{"formula": "gallium(III) nitride", "case": "Ta at an interstitial site, charge +3, no free-carrier scattering, 1e20 defects/cm³, averaged over directions", "xc": "HSE06 (partly with r2SCAN force constants) + T-matrix and Boltzmann transport", "remark": "the same calculation in r2SCAN missed its lab check on dopants that give free carriers; the defect's scattering is probably a little low; rough, as a distortion around the defect is nearly unstable", "relative decrease in lattice thermal conductivity κ_L at 300 K [%]": 82, "1/κ_defective − 1/κ_pristine at 300 K [m K/kW]": 19}
{"formula": "zinc-blende aluminium phosphide", "case": "Mg at an interstitial site, charge +2, no free-carrier scattering, 1e20 defects/cm³", "xc": "r2SCAN + T-matrix and Boltzmann transport", "remark": "this method missed its lab check on dopants that give free carriers; the defect's scattering is probably a little low", "relative decrease in lattice thermal conductivity κ_L at 300 K [%]": 40, "1/κ_defective − 1/κ_pristine at 300 K [m K/kW]": 6.4}
{"formula": "3C-carborundum", "case": "substitutional W on the Si site, neutral, 2 unpaired electrons, 1e20 defects/cm³", "xc": "HSE06 (partly with r2SCAN force constants) + T-matrix and Boltzmann transport", "remark": "the same calculation in r2SCAN missed its lab check; leaves out scattering by the defect's spin or reorientation; from a small supercell, whose images affect the defect strongly", "relative decrease in lattice thermal conductivity κ_L at 300 K [%]": 66, "1/κ_defective − 1/κ_pristine at 300 K [m K/kW]": 3.6}
{"formula": "aluminium antimonide", "case": "substitutional Fe on the Al site, neutral, 5 unpaired electrons, 1e20 defects/cm³", "xc": "PBEsol (partly with r2SCAN force constants) + T-matrix and Boltzmann transport", "remark": "the same calculation in r2SCAN missed its lab check; leaves out scattering by the defect's spin or reorientation", "relative decrease in lattice thermal conductivity κ_L at 300 K [%]": 34, "1/κ_defective − 1/κ_pristine at 300 K [m K/kW]": 12}